Computed values

formula & system & theory & remark & result \\
\hline
amorphous 3:2:1 indium-gallium-zinc oxide & O atom (bonded to 1 In and 2 Ga; 3.12 Å from the defect) at interstitial H (charge -1; as a hydroxyl; nearest metals Zn at 2.3 Å, In at 2.5 Å, Ga at 2.6 Å, In at 2.8 Å and In at 3.4 Å) & LAK on r²SCAN geometries & such values missed their lab check; a learned potential made the glass; it may ionize in a larger cell; metals trap two of the electrons, and in HSE06 such forms are almost never as stable as charge +1 & ¹⁷O quadrupole coupling constant (C_Q) 5.22 MHz \\
amorphous InGaZnO4 (cooled at 3 K/ps) & O atom (bonded to 1 In and 2 Ga at 1.87 to 2.10 Å), defect-free, quenched sample 1 & r²SCAN & such values missed their lab check; a learned potential made the glass & ¹⁷O quadrupole coupling constant (C_Q) 6.04 MHz; asymmetry parameter η of the electric field gradient tensor 0.28 \\
amorphous InGaO_x (In/Ga = 3/1) & O atom (bonded to 4 In at 2.15 to 2.29 Å), defect-free, quenched sample 3 & HSE06 on r²SCAN geometries & such values missed their lab check; a learned potential made the glass & ¹⁷O quadrupole coupling constant (C_Q) 5.04 MHz \\
amorphous In-Ga-Zn oxide (In:Ga:Zn = 3:1:1) & O atom (bonded to 4 In; 2.75 Å from the defect) at interstitial H (charge -1; as H on metal; nearest metals In at 2.0 Å, In at 2.0 Å, In at 2.8 Å, In at 2.9 Å and In at 3.0 Å) & HSE06 on r²SCAN geometries & such values missed their lab check; a learned potential made the glass; usually not the lowest form at this charge; includes a lasting rearrangement of the glass & ¹⁷O quadrupole coupling constant (C_Q) 2.15 MHz \\
In2O3 in the amorphous phase & O atom (bonded to 4 In at 2.10 to 2.38 Å), defect-free, quenched sample 3 & r²SCAN with semicore states & such values missed their lab check; a learned potential made the glass; the sign means little, as η is near 1 & ¹⁷O quadrupole coupling constant (C_Q) 2.27 MHz \\
amorphous In-Ga-Zn oxide (In:Ga:Zn = 1:4:1) & O atom (bonded to 3 Ga; 3.04 Å from the defect) at an O vacancy (charge 0; the missing O was bonded to 1 In and 1 Ga; nearest metals Ga at 1.6 Å, In at 1.7 Å, Ga at 2.8 Å, Zn at 3.0 Å and Ga at 3.7 Å) & r²SCAN & such values missed their lab check; a learned potential made the glass & ¹⁷O quadrupole coupling constant (C_Q) -3.81 MHz; asymmetry parameter η of the electric field gradient tensor 0.86 \\
amorphous 2:2:1 indium-gallium-zinc oxide & O atom (bonded to 1 Ga and 3 Zn at 1.84 to 2.03 Å), defect-free, quenched sample 4 & r²SCAN & such values missed their lab check; a learned potential made the glass & ¹⁷O quadrupole coupling constant (C_Q) -2.32 MHz; asymmetry parameter η of the electric field gradient tensor 0.58 \\
amorphous InZnO_x (In/Zn = 2/1) & O atom (bonded to 3 In and 1 Zn; 3.61 Å from the defect) at interstitial H (charge -1; as H on metal; nearest metals Zn at 1.6 Å, In at 2.1 Å, In at 3.1 Å, In at 3.6 Å and Zn at 3.6 Å) & LAK on r²SCAN geometries & such values missed their lab check; a learned potential made the glass; usually not the lowest form at this charge & ¹⁷O quadrupole coupling constant (C_Q) 3.29 MHz \\